Q: What does HSE06//r2SCAN+rVV10 give for the reaction HCl(g) → HCl(surface, split or whole) on HCl-covered tetragonal SrTiO3(001), TiO2-terminated, at 0.8 HCl per nm², starting from the bare surface (1.21 nm² cell) (remark: not checked against measurements)?
A: The mean reaction energy (from zero up to this coverage) is -1.74 eV.

Task: estimate the r2SCAN+rVV10 result for the reaction HF(g) → F(surface) + 1/2 H2(g) on F-covered Nb(110) at a coverage of 1.1 F atoms/nm², starting from the clean surface (0.92 nm² cell) (remark: this method missed its lab check).
Answer: mean reaction energy (from zero up to this coverage) -2.25 eV

Q: What does RPBE//r2SCAN+rVV10 give for the reaction O(g) → O(surface) on O-covered Ta(110) at a coverage of 19.6 O atoms/nm², starting from the clean surface (0.92 nm² cell) (remark: r2SCAN+rVV10 missed its lab check; a rebuilt layer, which a real surface needn't reach)?
A: The mean reaction energy (from zero up to this coverage) is -6.90 eV.

Task: estimate the RPBE//r2SCAN+rVV10 result for the reaction OH(surface) + 1/2 F2(g) → F(surface) + 1/2 O2(g) + 1/2 H2(g) on hydroxylated monoclinic ZrO2(001), with 7.5 bridging OH per nm², after replacing 7.5 OH per nm² by F (1.07 nm² cell) (remark: not checked against measurements).
Answer: mean reaction energy (from zero up to this coverage) -0.86 eV

Q: What does r2SCAN+rVV10 give for the reaction HF(g) → HF(surface, split or whole) on NH2-functionalized reconstructed α-cristobalite SiO2(101) after adsorbing 2.5 HF per square nanometre (1.63 nm² cell) (remark: not checked against measurements; the surface is metastable, as it has a lower form)?
A: The mean reaction energy (from zero up to this coverage) is -1.28 eV and the mean reaction energy (from 1.2 per nm² up to this coverage) is -1.39 eV.

Task: estimate the HSE06//r2SCAN+rVV10 result for the reaction HF(g) → HF(surface, split or whole) on HF/Si(111)-(2×2) (adatoms plus rest atoms) at 7.8 HF nm⁻², from the clean surface (1.53 nm² cell) (remark: r2SCAN+rVV10 missed its lab check on metals; a rebuilt layer, which a real surface needn't reach).
Answer: mean reaction energy (from zero up to this coverage) -2.13 eV and mean reaction energy (from 5.9 per nm² up to this coverage) -0.58 eV

Task: estimate the r2SCAN+rVV10 result for the reaction O(g) → O(surface) on O-covered 4H-SiC(11-20) (bare starting surface, 3.7 O nm⁻²) (1.07 nm² cell) (remark: this method missed its lab check on metals; a lower structure may exist; a rebuilt layer, which a real surface needn't reach).
Answer: mean reaction energy (from zero up to this coverage) -6.92 eV